Calculated properties

| crystal | symmetry | case | functional | remark | energy of formation [eV] |
|---|---|---|---|---|---|
| monoclinic BaPbHgO2Br2 | Cm | neutral O vacancy defect (VO) (4-fold site), 28-atom cell, from the pure elements | r2SCAN+rVV10 | - | 2.71 |
| tetragonal ScCr2Pd9 | P4/mmm | neutral Cr-on-Pd antisite (CrPd) (site 3 of 4), 48-atom cell, from the pure elements | DFT-r2SCAN | not the ground state | 0.32 |
| Si2GeSn | P1 | neutral Cu interstitial, 32-atom cell, from the pure elements | DFT-PBEsol | - | 0.95 |
| monoclinic ordered W0.25Mo0.75S1.75Se0.25 | Cm | neutral S vacancy defect (VS) (site 6 of 7), 24-atom cell, from the pure elements | PET-OMat-S+D3(BJ) (machine-learned potential) | - | 3.55 |
| tetragonal MgAg6Al | P4/mmm | neutral Al vacancy defect (VAl), 32-atom cell, from the pure elements | PET-OMat-S (machine-learned potential) | - | 0.97 |
| trigonal Cd6S2SeTe3 | P3m1 | neutral Te-on-Cd antisite (TeCd) (site 2 of 6), 36-atom cell, from the pure elements | DFT-r2SCAN | - | 2.99 |
| tetragonal ordered Mg0.25Cd0.25Zn0.5O | P-42m | neutral Zn vacancy defect (VZn), 32-atom cell, from the pure elements | DFT-PBEsol | - | 5.72 |
| tetragonal Sr2MnTe2F2 | P-4m2 | neutral Sr-on-Mn antisite (SrMn), 28-atom cell, from the pure elements | DFT-r2SCAN | - | -1.07 |
| Pb6Se5Te | C2/m | neutral Se-on-Pb antisite (site 1 of 2), 36-atom cell, from the pure elements | DFT-PBEsol | doubtful | 1.81 |
| monoclinic ordered InP0.75As0.125Sb0.125 | Pm | neutral P vacancy defect (VP) (site 6 of 6), 32-atom cell, from the pure elements | DFT-HSE06 | doubtful: it includes the strain energy of another functional's geometry | 2.61 |
| tetragonal HfFePdAl | I-4m2 | neutral Pd-on-Hf antisite (PdHf), 32-atom cell, from the pure elements | MS0 | doubtful: it includes the strain energy of another functional's geometry | 0.99 |
| monoclinic HfZr6N7 | C2/m | neutral N vacancy defect (VN) (site 3 of 4), 28-atom cell, from the pure elements | DFT-HSE06 | doubtful: it includes the strain energy of another functional's geometry | 3.23 |
| rhombohedral Mg3InAlO6 | R3m | neutral Mg vacancy defect (VMg) (site 3 of 3), 33-atom cell, from the pure elements | TPSS | doubtful: it includes the strain energy of another functional's geometry | 8.90 |
| cubic NiTl2OsO6 | Fm-3m | neutral Ni vacancy defect (VNi), 40-atom cell, from the pure elements | DFT-r2SCAN | not the ground state | 2.59 |
| tetragonal Pt4Ni | I4/m | neutral Ni vacancy defect (VNi), 30-atom cell, Pt-rich | DFT-r2SCAN | doubtful | 0.76 |
| TiSnS3Se | - | neutral S vacancy defect (VS) (site 2 of 3) in a sheet, 36-atom cell, from the pure elements | DFT-HSE06 | doubtful: it includes the strain energy of another functional's geometry | 0.45 |